DFT results

band alignment (HSE06, as a correction to r2SCAN+U+rVV10) gives the GaBiO₃ (010) surface [Pnma, no. 62] (remark: about 1.0 eV less on a face of like energy) a barrier for electrons from CdTe by HSE06 at the most stable face of 2.34 eV.

band alignment (HSE06, as a correction to r2SCAN+rVV10) gives the SnZn₃Cs₂P₄ (001) surface [Ibam, no. 72] (against: CdTe) a barrier for electrons from CdTe by HSE06 at the most stable face of 3.23 eV, a barrier for holes from CdTe by HSE06 at the most stable face of -3.86 eV and a limiting barrier from CdTe by HSE06 of -3.86 eV.

band alignment (HSE06, as a correction to r2SCAN+rVV10) gives the MgO (100) surface (against: CdTe) a barrier for electrons from CdTe by HSE06 at the most stable face of 4.76 eV, a barrier for holes from CdTe by HSE06 at the most stable face of 0.35 eV and a limiting barrier from CdTe by HSE06 of 0.35 eV.

band alignment (HSE06, as a correction to r2SCAN+rVV10) predicts that the CaO (100) surface (against: CdTe) has a barrier for electrons from CdTe by HSE06 at the most stable face of 4.49 eV, a barrier for holes from CdTe by HSE06 at the most stable face of -0.75 eV and a limiting barrier from CdTe by HSE06 of -0.75 eV.